First-principles data

prereaction complex for gas-phase formation of MoO(NH2)2Cl2 and HCl from MoO(NH2)Cl3 and NH3 by protonolysis, singlet by ωB97X-D3(BJ) -> Mo–Cl distance (bond broken in the reaction) 2.46 Å, molybdenum-chlorine bond order from Mayer analysis for the bond that the reaction breaks 0.89, H–N distance (bond broken in the reaction) 1.02 Å, hydrogen-nitrogen bond order from Mayer analysis for the bond that the reaction breaks 0.95, Mo-N internuclear distance for the bond formed in going from reactants to products 2.28 Å, Mayer bond order (MBO) of the Mo–N bond created during the reaction 0.48
gas-phase MoCl4 + GeH3 abstraction product complex before separation into MoCl3 and GeH3Cl, quartet by ωB97X-D3(BJ) -> Mo–Cl distance (bond broken in the reaction) 2.59 Å, molybdenum-chlorine bond order from Mayer analysis for the bond that the reaction breaks 0.41, Ge-Cl internuclear distance for the bond formed in going from reactants to products 2.22 Å, Mayer bond order (MBO) of the Ge–Cl bond created during the reaction 0.78